Computed values

Formula; Symmetry; Theory; Remark; E_f [eV/atom]
BeHgZnSe3; Imm2; LAK; doubtful: it includes the strain energy of another functional's geometry; -0.54
Zr3CuGa5; P-62m; PET-OMat-S (machine-learned potential); -; -0.49
ordered Hf0.5Ti0.5NbC2; P2/m; PET-OMat-S (machine-learned potential); -; -0.75
Rb5AgO2Te; P4/mmm; r²SCAN+D4; -; -1.10
Na2ThBr2I4; C2/m; DFT-PBEsol; -; -1.52
CuGaZn; P4/nmm; PET-MAD-S 1.6 (machine-learned potential); -; 0.01
WPtCu; P-6m2; DFT-PBEsol; -; -0.08
BaAuNiAs2; I-4m2; DFT-PBEsol; -; -0.52
ThSF2; Pmmn; MS0; -; -3.38
In3Zn2Sn; P4/mmm; optB86b-vdW; doubtful: it includes the strain energy of another functional's geometry; 0.08
CoPtSe4; P2/m; r²SCAN+rVV10; -; -0.38
Ti3Fe; Immm; DFT-r2SCAN; -; -0.08
Pd5Pb7; I4mm; DFT-r2SCAN; -; -0.25
TaMo2SiC4; P3m1; DFT-PBEsol; -; 0.23
ordered IrIn0.5Ga0.5; P4/mmm; DFT-HSE06; -; -0.41
LiBaAs; P-6m2; WC; -; -0.96
Na2YKI5Br; P1; PET-OMat-S (machine-learned potential); -; -1.56
Mg3Hg4S5Se2; R3m; DFT-r2SCAN; -; -0.79
Sc2Se2Te; Immm; MACE-MPA-0+D3(BJ) (machine-learned potential); -; -1.57
BeCu2Br3Cl; Cm; DFT-r2SCAN; -; -0.85
MgTa2C; R3m; optB86b-vdW; doubtful: it includes the strain energy of another functional's geometry; -0.31
ScPtCuZn; F-43m; SCAN+rVV10; -; -0.73
BaIn2H2; P-3m1; mBEEF; -; -0.45
ordered InAs0.8Sb0.2; R3m; GAM; -; -0.09
Zr2ZnIn; Pmmm; DFT-r2SCAN; -; -0.35
BaPtCu; P-6m2; DFT-HSE06; doubtful: it includes the strain energy of another functional's geometry; -0.49
PdCl3F; Cm; DFT-r2SCAN; -; -0.63
Rh3Sb; P63/mmc; MS-B86bl; -; -0.26
Na2YAgI2Br4; P1; DFT-HSE06; -; -1.58
Mg2TiTaN4; P2/m; DFT-PBEsol; -; -1.36
Sc3NiAl4; Im-3m; vdW-DF-C09; doubtful: it includes the strain energy of another functional's geometry; -0.35
Pt3Hg2; P-3m1; DFT-r2SCAN; -; 0.10